First-principles data

cyclo[CH(SiH2)CHCHCHCH] adsorbed on Si-terminated Mo3Si(110) | rev-vdW-DF2 | nearest-neighbour Si_ads–Mo_surf distance: 2.54 Å | shortest silicon-silicon bond from adsorbate to surface: 2.69 Å | nearest-neighbour H_ads–Mo_surf distance: 1.86 Å | nearest-neighbour C_ads–Mo_surf distance: 2.26 Å | nearest-neighbour C_ads–Si_surf distance: 2.06 Å | longest Si-H bond length in the adsorbate: 1.69 Å
SiHI/Mo(321) | rev-vdW-DF2 (remark: some starts fell apart, so it may be short-lived) | nearest-neighbour Si_ads–Mo_surf distance: 2.48 Å | nearest-neighbour H_ads–Mo_surf distance: 1.88 Å | intra-adsorbate Si–H bond length: 1.69 Å | intra-adsorbate Si–I bond length: 2.48 Å
SiH$_3$SiHSiH$_3$ adsorbed on tetragonal MoSi$_2$(110) with mixed Mo/Si termination | rev-vdW-DF2 (remark: an adsorbate has partly split; some starts fell apart, so it may be short-lived) | nearest-neighbour Si_ads–Mo_surf distance: 2.55 Å | shortest silicon-silicon bond from adsorbate to surface: 2.41 Å | nearest-neighbour H_ads–Mo_surf distance: 1.82 Å | longest Si-H bond length in the adsorbate: 1.77 Å | Si–Si bond length in the adsorbate: 2.68 Å
SiCl adsorbed on Si-terminated Mo5Si3(110) | rev-vdW-DF2 | nearest-neighbour Si_ads–Mo_surf distance: 2.41 Å | shortest silicon-silicon bond from adsorbate to surface: 2.65 Å | intra-adsorbate Si–Cl bond length: 2.06 Å